Calculated properties

Compound, Space group, System, Method, Remark, Result, measured
1T-HfTe2, P-3m1, "Br substituting for Te, 1 in 18", HSE06+D3(BJ), -, substitution energy -0.62 eV, -
Ba2ScSnO6, Fm-3m, "neutral native Sn interstitial (Sn_i), 30-atom supercell", r²SCAN, -, density of states within about 0.4 eV of the Fermi level 0.059 states/eV per atom, -
4H-CdBr2, -, "isolated sheet, 1 ML", evGW0@PBEsol, -, calculated band gap 5.99 eV, bulk CdBr2 (R-3m): band gap 4.47 eV
Ta2MoSi2, P4/mbm, "Al replacing Si (AlSi), site fraction 1/12", r²SCAN, -, density of states within about 0.4 eV of the Fermi level 0.542 states/eV per atom, -
Zr5Ru, C2/m, "(100) surface, 15.4 Å film", GGA-PBEsol, -, calculated band gap 0.00 eV, -
IrCo2Al, P4/mmm, -, r²SCAN, -, volume 11.9 Å³/atom, -
InGa5P6, Pm, -, r²SCAN, -, lattice constant a 6.775 Å; lattice constant b 3.904 Å; lattice constant c 9.580 Å, -
Ti6Ni2N(100) surface, C2/m, film thickness 15.1 Å, r²SCAN, -, work function 4.57 eV, -
Ni5O8, R-3m, -, GAM, -, density of states within about 0.4 eV of the Fermi level 0.591 states/eV per atom; spin polarisation near the Fermi level -13.13 %; largest spin moment on one atom 1.053 μB, -
Co2AuSn4, R-3m, "Ni replacing Co (NiCo), site fraction 1/8", HSE, -, density of states within about 0.4 eV of the Fermi level 0.361 states/eV per atom, -
InGa2Al3P6, P3m1, "neutral Ga antisite on the P site (GaP) (next to 4 Ga), 48-atom supercell", OFR2, doubtful, net spin moment of the cell 0.188 μB; largest spin moment on one atom 0.021 μB, -
SrAu2AgZn2(10-10) surface, P-3m1, film thickness 7.7 Å, r2SCAN+SOC, -, density of states within about 0.2 eV of the Fermi level 0.353 states/eV per atom, -